First-principles data

formula & symmetry & functional & result \\
\hline
Mg2Ag6Sn & C2/m & r2SCAN meta-GGA & L* (CIELAB colour) 88; CIELAB a* -1; CIE b* 2; colour coordinate C* (CIELAB) 2 \\
Fe5Nb(PO4)6 & P1 & r2SCAN+U & 2p-projected electron count per O site in the occupied bands 5.1; occupied O 2p band center relative to the valence band maximum -4.20 eV \\
Sr3Zn2In9 & Immm & r2SCAN meta-GGA & spectral width of the hyperbolic regime 0.00 eV; mean imaginary part of the interband dielectric function from 800 to 2500 nm 47 \\
KCaPuBr6 & P-31c & r2SCAN+U & magnetic moment at the Pu site 4.81 Bohr magnetons \\
Zr5Fe2 & C2/c & r2SCAN meta-GGA & avg. Bader vol. (Zr) 18.5 Å³; avg. Bader vol. (Fe) 23.2 Å³ \\
Sc2Ir5SiB2 & P4/mbm & r2SCAN meta-GGA & wavelength of the dip in reflectivity 700 nm; reflectivity at the dip wavelength 42 % \\
Ba2RhTaO6 & Fm-3m & HSE06 hybrid DFT & computed smallest direct band-gap energy Eg,dir 3.05 eV; computed SOC-corrected band gap 3.00 eV; computed Eg^dir (with SOC) 3.00 eV \\
Na2LiNpBr6 & R3 & r2SCAN+U & size of the spin moment per neptunium atom with spin-orbit interaction included 3.64 Bohr magnetons; total spin magnetic moment with spin-orbit coupling 3.88 μB per formula unit \\
MnFeB2 & Amm2 & r2SCAN meta-GGA & magnetic moment at the Mn site 2.47 Bohr magnetons; magnetic moment at the Fe site 2.06 Bohr magnetons \\
CeGdO2S & P3m1 & r2SCAN meta-GGA & magnetic moment per atom 1.20 Bohr magnetons per atom \\
Y2Pt4InSi3 & P-4m2 & r2SCAN meta-GGA & volume per atom 18.2 Å^3/atom \\
La3Y2Pd2 & C2/m & r2SCAN meta-GGA & shear modulus 18.2 GPa; E 47.5 GPa; lateral contraction ratio ν 0.31; mass per unit volume 6.43 g/cm3; bulk modulus under hydrostatic loading 39.0 GPa; universal anisotropy index A^U 0.73 \\